Simulation summary

Compound	Space group	Method	Result
Y2H4Se	R-3m	r²SCAN	average Bader volume of Y 13.9 Å³; average Bader volume of H 8.1 Å³; average Bader volume of Se 27.7 Å³
YbCmSe₃	No. 63	r2SCAN+rVV10	average Bader volume of Yb 15.0 Å³; mean atomic basin volume of curium from Bader analysis 20.2 Å³; average Bader volume of Se 31.0 Å³
HgBrF5	C2/c	r2SCAN+rVV10	average Bader volume of Hg 17.6 Å³; average Bader volume of Br 16.7 Å³; average Bader volume of F 12.4 Å³
Ac₂Cs₃S₆Sc	No. 12	r2SCAN+rVV10	average Bader volume of Cs 37.3 Å³; average Bader volume of Sc 10.9 Å³; average Bader volume of Ac 25.1 Å³; average Bader volume of S 34.1 Å³